crystal; symmetry; theory; volume [Å³/atom]
TiNbCP; P63mc; r²SCAN; 13.1